gas-phase reaction MgCp2(NHMe2) → MgCp2 + HNMe2 / ωB97M-V//PBE0-D3(BJ) (remark: not checked against measurements) / ΔH_diss(298 K) of the bond 51.0 kJ/mol / reaction Gibbs energy, ΔrG, at T = 298 K and p = 1 bar 6 kJ/mol / reaction Gibbs energy, ΔrG, at T = 500 K and p = 1 bar -27 kJ/mol / reaction Gibbs energy, ΔrG, at T = 700 K and p = 1 bar -59 kJ/mol
amorphous HfO2 film surface with an areal OH density of 6.7/nm², reaction O-H* + Hf(NMe2)4 → O-Hf(NMe2)3* + HNMe2 (Hf(NMe2)4 = tetrakis(dimethylamido)hafnium) at a full inhibitor layer of 3-hexyne (bound by hexyne + H* → C6H11*; 2.5 per nm²), less one molecule per cell,, 1.19 nm² cell / ωB97M-V//r2SCAN+rVV10 (remark: not checked against measurements; one patch of a glass that a learned potential made) / energy of the transition state with respect to the separated reactants -0.93 eV / Ea from the adsorbed state 0.25 eV / ΔE‡ shift of the TS level by the inhibitor (inhibited − uninhibited, best site on each) 1.19 eV / reaction energy before product desorption, relative to the separated reactants -2.12 eV / overall reaction energy, separated reactants to separated products -1.61 eV
gas-phase dissociative ionization e⁻ + SiMeCl3 → SiCl3 + CH3⁺ + 2 e⁻ / B2GP-PLYP-D3(BJ)//ωB97X-D3(BJ) (remark: not checked against measurements) / thermochemical threshold at 0 K 13.70 eV
4H-SiC (P63mc), interstitial Fe, 4H polytype, neutral, 2 unpaired electrons, 1e20 defects/cm³, 300 K, relaxation-time approximation / HSE06 (partly with r2SCAN force constants) + T-matrix and Boltzmann transport (remark: the same calculation in r2SCAN missed its lab check; leaves out scattering by the defect's spin or reorientation; from a small supercell, whose images affect the defect strongly) / frequency up to which the spectral thermal conductivity integrates to 50% of κ_lat 2.1 THz / phonon MFP Λ at κ_cum/κL = 50% 1500 nm
methylated amorphous SiO2 with 2.8 Si-CH3/nm² and 1.4 OH/nm² (model of SiOCH), reaction Ru(tmm)(CO)3 → Ru(tmm)(CO)2* + CO (Ru(tmm)(CO)3 = tricarbonyl(trimethylenemethane)ruthenium) at a full inhibitor layer of HCOOH (bound by HCOOH + OH* → CHO2* + H2O; 1.4 per nm²), less one molecule per cell,, 1.45 nm² cell / optB88-vdW//r2SCAN+rVV10 (remark: not checked against measurements; one patch of a glass that a learned potential made; the slab may have a lower form) / reaction energy before product desorption, relative to the separated reactants 0.70 eV / overall reaction energy, separated reactants to separated products 1.02 eV
GaAs(110), with one OH on each top Ga and one H on each top As, etch step *AsH + HF(g) → F (on 1 Ga) + *AsH-H (HF splitting its H-F bond), 1.35 nm² cell / r2SCAN+rVV10 (remark: the surface is metastable, as it has a lower form) / zero-point energy correction to the activation barrier, relative to the adsorbed state -0.02 eV / ZPVE correction to the saddle-point energy relative to isolated reactants 0.05 eV / ZPVE correction to the adsorption energy before reaction 0.07 eV / zero-point correction to ΔEr, infinitely separated reactants to product 0.05 eV
Ni ad-cluster of 6 atoms on Cu(100), lowest flat-lying form / r2SCAN+rVV10 / minimum Ni–Ni distance within the cluster 2.29 Å / shortest adsorbate–Cu(surface) distance 2.39 Å / cluster charge by Bader (QTAIM) partitioning -0.16 e / cluster-projected net spin moment, Hirshfeld scheme 4.9 μB / cluster adhesion energy referenced to the unrelaxed gas-phase cluster in its supported shape (positive means bound) 13.08 eV
heavily tantalum-doped SnO2 (P42/mnm) with 2.08% tin-site substitution (5.7×10²⁰ cm⁻³), periodic array of neutral dopants, at the undoped r2SCAN lattice, no spin-orbit coupling / LAK on r2SCAN geometries (remark: the same calculation in HSE06 missed its lab check) / Fermi level position with respect to the valence band edge (EF − Ev) 3.077 eV / doping-induced increase in optical bandgap 1.021 eV / m*_opt (electrons) 0.356 m0 / Drude plasma frequency 1.49 eV
second transition state in the aqueous cleavage of the Si-O bond of Si(OH)3-OH by NH3, 3 further explicit waters, etchant at 1 mol/L, associative path; at this point: 2 H transfers / B3LYP-D4/C-PCM / silicon–oxygen separation along the bond to the leaving group 1.862 Å / imaginary frequency (absolute value) 816 cm-1
zinc-blende indium phosphide (No. 216), Ga incorporated on the P sublattice, net spin 0 μB at charge +4 and 1 μB at charge +3, in a metastable form at charge +3 / HSE06 (remark: it has rearranged away from the named sites; one charge is never the lowest (negative U)) / generalised configuration coordinate offset ΔQ between the +4 and +3 charge states 5.14 amu^½ Å / largest single-atom relaxation between charge states +4 and +3 0.42 Å
zinc-blende GeSi, Cd incorporated on the Si sublattice, an ordered alloy, net spin 2 μB at charge 0 and 1 μB at charge -1 / DD-r2SCAN (remark: the spin is unsure; such values missed their lab check) / energy released on relaxing charge state 0 from the equilibrium geometry of charge state -1 to its own 0.06 eV / Huang–Rhys factor in charge state 0, starting from the geometry of charge state -1 4.4 / effective harmonic phonon energy of the q = 0 potential energy curve in the 0/-1 configuration coordinate diagram 13 meV / energy released on relaxing charge state -1 from the equilibrium geometry of charge state 0 to its own 0.09 eV / Huang–Rhys factor in charge state -1, starting from the geometry of charge state 0 4.7 / effective harmonic phonon energy of the q = -1 potential energy curve in the 0/-1 configuration coordinate diagram 18 meV
diffusion of the Si self-interstitial along the (101) twin boundary in C54 TiSi2, with a the shortest axis and c the longest / PBEsol (remark: not checked against measurements) / E_segr vs the same defect in bulk TiSi2 (<0 = bound) 0.30 eV
NiSi (nickel monosilicide) (No. 62), Cr incorporated on the Ni sublattice / RPBE (remark: not checked against measurements; it's magnetic in only some functionals) / formation energy relative to the most stable Cr site in the extreme Ni-rich limit, where a native defect has zero formation energy 0.46 eV / formation energy relative to the most stable Cr site in the extreme Si-rich limit, where a native defect has zero formation energy 0.00 eV / formation energy relative to the most stable Cr site, at the midpoint of the chemical potential range 0.00 eV
amorphous InGaZnO_x (In/Ga/Zn molar ratio 2/1/1), O atom (of a hydroxyl; neighbours Ga at 1.93 Å (which has 4 O), Zn at 2.01 Å (5 O), In at 2.30 Å (6 O); H at 0.974 Å; 0.97 Å from the defect) at interstitial H (charge -1; as a hydroxyl; nearest metals Ga at 2.3 Å, Zn at 2.5 Å, In at 2.7 Å, In at 2.8 Å and Zn at 2.8 Å) / LAK on r2SCAN geometries (remark: such values missed their lab check; a learned potential made the glass; it may ionize in a larger cell; metals trap two of the electrons, and in HSE06 such forms are almost never as stable as charge +1; includes a lasting rearrangement of the glass) / ¹⁷O NMR quadrupolar coupling parameter C_Q -6.48 MHz / quadrupolar asymmetry parameter ηQ 0.48
Sn-substituted Pca2₁ HfO2, 6.25% of cation sites, (111) film at -2% biaxial strain, one quasi-random Hf30Sn2O64 cell, single domain, axis 1 the long one and 3 along the polarization as counted from fluorite / r2SCAN (remark: not checked against measurements) / C11 429 GPa / C22 430 GPa / C33 414 GPa / C23 143 GPa / C13 129 GPa / C12 174 GPa
MoONCl3(ad) → MoOCl3(ad) + N(ad) on β-Mo2N(001) (Mo/N-terminated) / harmonic transition-state theory on rev-vdW-DF2 (remark: this method missed its lab check on barriers; the saddle has no imaginary mode on a rigid slab; the program warned about an electronic state) / base-10 logarithm of the forward reaction rate constant in s⁻¹ at 200 °C -4.6 / base-10 logarithm of the forward reaction rate constant in s⁻¹ at 300 °C -1.6 / base-10 logarithm of the forward reaction rate constant in s⁻¹ at 400 °C 0.5 / common logarithm of the rate constant of the back reaction in s⁻¹ per site, at 300 °C and unit coverages -13.9
Si(110) with an overlayer of SiO2, Si atom (bonded to 4 O at 1.57 to 1.74 Å; 2.3 Å from the defect's centre; 2.3 Å into the amorphous SiO2 from the interface) at interstitial H (charge +1; 1.2 Å into the amorphous SiO2 from the interface) in a stack / PBEsol ΔSCF on HSE06 geometries (remark: atoms' shifts narrowly missed their lab check; one small model of the interface; the frozen core made Si's shifts 12% too large in test molecules; includes this model's interface dipole) / Si 2p binding energy shift with respect to the average in the interior of defect-free silicon 4.43 eV / Si 2p binding energy shift due to initial-state effects, relative to the line averaged over the silicon interior before the defect is introduced 2.45 eV / screening contribution to the Si 2p binding-energy shift with respect to the average inside the silicon without the defect 1.98 eV
a shorted capacitor of polar (Pca21) Hf0.5Zr0.5O2 (111) between Ru(0001) electrodes, 6 cation planes thick, ordered alloy, hcp Ru strained to fit the film, abrupt single-domain model, polarization counted from cubic fluorite, at the interface that the polarization points toward / r2SCAN+rVV10 (remark: not checked against measurements) / Hf(film)–Ru(electrode) contacts per unit interface area 13.3 per nm² / closest Hf(film)···Ru(electrode) contact 3.00 Å / average Hf(film)–Ru(electrode) contact distance 3.30 Å
short-circuited V(001)/PbTiO3(001)/V(001) capacitor with a tetragonal P4mm film, 16 cation planes thick, ending in TiO2 below and PbO above, bcc V strained to fit the film, abrupt single-domain model, at the bottom electrode / spin-polarized r2SCAN+rVV10 on geometries relaxed without spin (remark: the same calculation in r2SCAN+rVV10 missed its lab check; the electrode is strained by up to 7.9%; carriers spilled into the film in r2SCAN+rVV10, so barriers and fields reflect a pinned band edge, not the interface; sensitive to the k-mesh; includes any change in the interface's bonding) / ferroelectric modulation of the electron barrier height (polarisation away from minus towards the electrode) 0.18 eV
fcc aluminum, V_Al migration, path: a nearest-neighbour hop / PBEsol / migration barrier 0.63 eV
am-Al2O3 with a surface OH concentration of 7.2 per nm², surface O atom (bonded to 3 Al, and to Mg of the adsorbate; 2.6 Å below the adsorbate-free surface's top heavy atom; one of 2 alike) beside intact adsorbed MgCp2, coverage 0.90 per nm² / HSE06 ΔSCF on r2SCAN+rVV10 geometries (remark: its lab check passed, but had no case like this; one small patch, and a learned potential made the glass; the surface is metastable, as it has a lower form; partly dissociated, with a bond stretched by over 18%; a bond of the surface opens) / O 1s BE (vs. E_vac of the adsorbate-free surface, one-point calibration to experiment) 535.81 eV / O 1s core-level shift with respect to the substrate line -0.19 eV
Zn replacing one Ge atom in isolated 1L puckered GeS / HSE06 / lowest-energy charge state for a mid-gap Fermi level 0.00 e / one and only stable charge state 0.00 e
AlN (aluminum nitride) (No. 186), wurtzite structure, in tension along [10-11], other stresses relaxed / PBEsol (remark: not checked against measurements) / ε_eng at peak tensile stress 21.2 %
Si(001)-(2×1) slab with the remaining surface sites passivated by hydrogen, band of the wag of SiH2 bonded to Cl and Si (one mode per cell) at the reacting site after the step SiH2Cl2(g) → SiH2Cl* + Cl* (at the two atoms of one dimer (bare Si and bare Si)), 2.4 nm² cell / rev-vdW-DF2 (remark: the product may have lower forms) / ω_harm 770 cm-1